{"formula": "C16H16Cl2O2Sn", "sg": "Cc", "xc": "r2SCAN+rVV10", "elastic modulus c44 [GPa]": 5.0, "elastic modulus c55 [GPa]": 3.5, "elastic modulus c66 [GPa]": 2.0, "elastic modulus c15 [GPa]": 1.5, "elastic modulus c25 [GPa]": 0.1, "elastic modulus c35 [GPa]": -1.3}
{"formula": "BaPdIn₂Ge", "sg": "No. 107", "xc": "r2SCAN", "elastic modulus c11 [GPa]": 95.8, "elastic modulus c12 [GPa]": 32.0, "elastic modulus c13 [GPa]": 50.5, "elastic modulus c33 [GPa]": 102, "elastic modulus c44 [GPa]": 31.5, "elastic modulus c66 [GPa]": 30.2}
{"formula": "CaCuIn₅", "sg": "No. 123", "xc": "r2SCAN", "elastic modulus c11 [GPa]": 84.7, "elastic modulus c12 [GPa]": 31.2, "elastic modulus c13 [GPa]": 39.5, "elastic modulus c33 [GPa]": 74.4, "elastic modulus c44 [GPa]": 7.5, "elastic modulus c66 [GPa]": 26.6}
{"formula": "La₃CuGeS₇", "sg": "No. 173", "xc": "r2SCAN", "elastic modulus c11 [GPa]": 114, "elastic modulus c12 [GPa]": 37.9, "elastic modulus c13 [GPa]": 45.9, "elastic modulus c33 [GPa]": 93.8, "elastic modulus c44 [GPa]": 34.7}
{"formula": "TiCr₃Ge₂C₂", "sg": "No. 156", "xc": "r2SCAN", "elastic modulus c11 [GPa]": 213, "elastic modulus c12 [GPa]": 40.9, "elastic modulus c13 [GPa]": 47.2, "elastic modulus c33 [GPa]": 244, "elastic modulus c44 [GPa]": 101, "elastic modulus c14 [GPa]": -3.9}
{"formula": "SrAg₅", "sg": "No. 191", "xc": "r2SCAN", "elastic modulus c11 [GPa]": 94.9, "elastic modulus c12 [GPa]": 51.6, "elastic modulus c13 [GPa]": 54.3, "elastic modulus c33 [GPa]": 128, "elastic modulus c44 [GPa]": 23.2}
{"formula": "AsOBr", "sg": "No. 5", "xc": "r2SCAN+rVV10", "elastic modulus c46 [GPa]": -2.7}
{"formula": "Sr₂Rh₃PtSn₄", "sg": "No. 115", "xc": "r2SCAN", "remark": "elastically unstable", "elastic modulus c11 [GPa]": 131, "elastic modulus c12 [GPa]": 64.4, "elastic modulus c13 [GPa]": 93.3, "elastic modulus c33 [GPa]": 124, "elastic modulus c44 [GPa]": 13.4, "elastic modulus c66 [GPa]": -1.3}
{"formula": "KTh2(PO4)3", "sg": "C2/c", "xc": "r2SCAN", "elastic modulus c11 [GPa]": 167, "elastic modulus c12 [GPa]": 54.0, "elastic modulus c13 [GPa]": 48.8, "elastic modulus c22 [GPa]": 207, "elastic modulus c23 [GPa]": 64.6, "elastic modulus c33 [GPa]": 142}
{"formula": "Sr₆Cu₂Sn₇", "sg": "No. 12", "xc": "r2SCAN", "elastic modulus c44 [GPa]": 35.0, "elastic modulus c55 [GPa]": 31.0, "elastic modulus c66 [GPa]": 25.6, "elastic modulus c15 [GPa]": 2.0, "elastic modulus c25 [GPa]": -2.6, "elastic modulus c35 [GPa]": 0.3}
{"formula": "C₂H₆ONCl", "sg": "No. 11", "xc": "r2SCAN+rVV10", "elastic modulus c46 [GPa]": 1.1}
{"formula": "Au₇Sb", "sg": "No. 12", "xc": "r2SCAN", "elastic modulus c44 [GPa]": 27.8, "elastic modulus c55 [GPa]": 9.4, "elastic modulus c66 [GPa]": 21.3, "elastic modulus c15 [GPa]": -7.4, "elastic modulus c25 [GPa]": -2.3, "elastic modulus c35 [GPa]": -11.7}
{"formula": "ordered Mg₀.₂₅Zn₀.₇₅WO₄", "sg": "No. 3", "xc": "r2SCAN", "elastic modulus c44 [GPa]": 58.0, "elastic modulus c55 [GPa]": 75.3, "elastic modulus c66 [GPa]": 41.1, "elastic modulus c15 [GPa]": -13.8, "elastic modulus c25 [GPa]": -1.9, "elastic modulus c35 [GPa]": -14.0}
{"formula": "MgMn₂Ge₄O₁₂", "sg": "No. 5", "xc": "r2SCAN+U", "elastic modulus c44 [GPa]": 52.7, "elastic modulus c55 [GPa]": 56.9, "elastic modulus c66 [GPa]": 58.8, "elastic modulus c15 [GPa]": 15.4, "elastic modulus c25 [GPa]": 2.5, "elastic modulus c35 [GPa]": -4.2}
{"formula": "Ag₂MgAlSe₄", "sg": "No. 82", "xc": "r2SCAN+rVV10", "elastic modulus c16 [GPa]": 0.8}
{"formula": "LaSe2S", "sg": "Cmcm", "xc": "r2SCAN+rVV10", "elastic modulus c44 [GPa]": 15.3, "elastic modulus c55 [GPa]": 64.0, "elastic modulus c66 [GPa]": 15.2}
{"formula": "BaCdAs₂O₇", "sg": "No. 2", "xc": "r2SCAN", "elastic modulus c44 [GPa]": 23.2, "elastic modulus c55 [GPa]": 32.0, "elastic modulus c66 [GPa]": 16.5, "elastic modulus c14 [GPa]": -3.8, "elastic modulus c15 [GPa]": -1.7, "elastic modulus c16 [GPa]": 1.7}
{"formula": "BaSrCaFeO₆", "sg": "No. 216", "xc": "r2SCAN+U", "elastic modulus c11 [GPa]": 235, "elastic modulus c12 [GPa]": 62.8, "elastic modulus c44 [GPa]": 40.6}
{"formula": "erbium trialuminide", "sg": "No. 166", "xc": "r2SCAN", "elastic modulus c11 [GPa]": 158, "elastic modulus c12 [GPa]": 35.4, "elastic modulus c13 [GPa]": 47.8, "elastic modulus c33 [GPa]": 181, "elastic modulus c44 [GPa]": 79.9, "elastic modulus c14 [GPa]": -1.0}
{"formula": "TiMnCo2Pt2Al2", "sg": "P-4m2", "xc": "r2SCAN", "elastic modulus c11 [GPa]": 325, "elastic modulus c12 [GPa]": 78.1, "elastic modulus c13 [GPa]": 142, "elastic modulus c33 [GPa]": 257, "elastic modulus c44 [GPa]": 122, "elastic modulus c66 [GPa]": 56.3}
{"formula": "BaZn(CN₂)₂", "sg": "No. 61", "xc": "r2SCAN", "elastic modulus c11 [GPa]": 48.8, "elastic modulus c12 [GPa]": 35.3, "elastic modulus c13 [GPa]": 39.0, "elastic modulus c22 [GPa]": 84.3, "elastic modulus c23 [GPa]": 42.3, "elastic modulus c33 [GPa]": 93.5}
{"formula": "AgBiSnS₄", "sg": "No. 74", "xc": "r2SCAN+rVV10", "elastic modulus c44 [GPa]": 22.3, "elastic modulus c55 [GPa]": 27.8, "elastic modulus c66 [GPa]": 8.9}
{"formula": "Mg2InSi", "sg": "P21/m", "xc": "r2SCAN", "elastic modulus c11 [GPa]": 83.2, "elastic modulus c12 [GPa]": 35.3, "elastic modulus c13 [GPa]": 44.8, "elastic modulus c22 [GPa]": 119, "elastic modulus c23 [GPa]": 28.8, "elastic modulus c33 [GPa]": 63.0}
{"formula": "Ca₃GaSi₃", "sg": "No. 44", "xc": "r2SCAN", "elastic modulus c11 [GPa]": 144, "elastic modulus c12 [GPa]": 28.3, "elastic modulus c13 [GPa]": 29.0, "elastic modulus c22 [GPa]": 96.7, "elastic modulus c23 [GPa]": 24.3, "elastic modulus c33 [GPa]": 132}